First-principles data

- MgFe4Rh5 (space group P4/mmm): MACE-MPA-0 (machine-learned potential) (remark: without LO-TO splitting) top zone-centre optical mode 296 cm⁻¹
- Pd7Cu5 (space group C2/m): MACE-MPA-0 (machine-learned potential) (remark: without LO-TO splitting) top zone-centre optical mode 211 cm⁻¹
- Ti3Co2Cu3 (space group P-62m): EAM (force field) (remark: without LO-TO splitting) top zone-centre optical mode 322 cm⁻¹
- PbSnSTe (space group Cm): PBEsol (remark: without LO-TO splitting) top zone-centre optical mode 198 cm⁻¹
- Ir3Co4 (space group P-1): MACE-MPA-0 (machine-learned potential) (remark: without LO-TO splitting) top zone-centre optical mode 219 cm⁻¹
- V2CoPd (space group P4/mmm): PBEsol (remark: without LO-TO splitting) top zone-centre optical mode 294 cm⁻¹
- IrPdCuGa (space group F-43m): PET-OMat-S (machine-learned potential) (remark: without LO-TO splitting) top zone-centre optical mode 206 cm⁻¹
- VMo2CrN4 (space group P3m1): MACE-MPA-0 (machine-learned potential) (remark: without LO-TO splitting) top zone-centre optical mode 570 cm⁻¹
- Hf2PtGa2 (space group C2/m): PBEsol (remark: without LO-TO splitting) top zone-centre optical mode 248 cm⁻¹
- LaSeO3F (space group P-1): SevenNet-0 (machine-learned potential) (remark: without LO-TO splitting) top zone-centre optical mode 791 cm⁻¹
- Ti4GeC2Bi (space group P-6m2): PBEsol (remark: without LO-TO splitting) top zone-centre optical mode 626 cm⁻¹
- Fe3Co5 (space group P3m1): PBEsol (remark: without LO-TO splitting) top zone-centre optical mode 322 cm⁻¹
- Fe4Rh5Zn (space group P4/mmm): PBEsol (remark: without LO-TO splitting) top zone-centre optical mode 257 cm⁻¹
- HfMoN2 (space group P-6m2): PET-OMAD-S (machine-learned potential) (remark: without LO-TO splitting) top zone-centre optical mode 556 cm⁻¹
- LaAgAl4Ge2 (space group R-3m): PBEsol (remark: without LO-TO splitting) top zone-centre optical mode 283 cm⁻¹
- In2Ga2SSe3 (space group Pm): PET-OMat-S+D3(BJ) (machine-learned potential) (remark: without LO-TO splitting) top zone-centre optical mode 286 cm⁻¹
- Fe5CoNi4 (space group P4/m): MEAM (force field) (remark: doubtful: it relaxed to a cell whose proportions differ from the given one's by over 8%; without LO-TO splitting) top zone-centre optical mode 285 cm⁻¹
- Ti5Rh4Pt (space group P4/mmm): PBEsol (remark: without LO-TO splitting) top zone-centre optical mode 289 cm⁻¹
- Mg6AgAl (space group I4/mmm): EAM (force field) (remark: doubtful: it relaxed to a cell whose proportions differ from the given one's by over 8%; without LO-TO splitting) top zone-centre optical mode 284 cm⁻¹
- Ta3V2C5 (space group C2/m): PBEsol (remark: without LO-TO splitting) top zone-centre optical mode 796 cm⁻¹
- LaYInGa (space group F-43m): PBEsol (remark: without LO-TO splitting) top zone-centre optical mode 137 cm⁻¹
- HfAgZn (space group I4mm): PET-OMAD-S (machine-learned potential) (remark: without LO-TO splitting) top zone-centre optical mode 182 cm⁻¹
- NaMg2InSe4 (space group I-42m): PET-MAD-S 1.6 (machine-learned potential) (remark: without LO-TO splitting) top zone-centre optical mode 272 cm⁻¹
- HgGaTeI (space group P3m1): PET-OMat-S+D3(BJ) (machine-learned potential) (remark: without LO-TO splitting) top zone-centre optical mode 246 cm⁻¹
- Ti4Ru (space group R-3m): PBEsol (remark: without LO-TO splitting) top zone-centre optical mode 263 cm⁻¹
- BaAg2BiAs (space group P4/nmm): MACE-MPA-0 (machine-learned potential) (remark: without LO-TO splitting) top zone-centre optical mode 185 cm⁻¹
- TiGeTe4 (space group Cmc21): SevenNet-0+D3(BJ) (machine-learned potential) (remark: without LO-TO splitting) top zone-centre optical mode 190 cm⁻¹
- FePd2Au (space group P4/mmm): PET-OMat-S (machine-learned potential) (remark: without LO-TO splitting) top zone-centre optical mode 236 cm⁻¹
- SrGaN (space group P4/nmm): PBEsol (remark: without LO-TO splitting) top zone-centre optical mode 678 cm⁻¹
- MoRu6Al5 (space group Immm): PBEsol (remark: without LO-TO splitting) top zone-centre optical mode 357 cm⁻¹
- Ir4Co (space group I4/m): SevenNet-l3i5 (machine-learned potential) (remark: without LO-TO splitting) top zone-centre optical mode 211 cm⁻¹
- FeCoPt2 (space group I4/mmm): EAM (force field) (remark: without LO-TO splitting) top zone-centre optical mode 240 cm⁻¹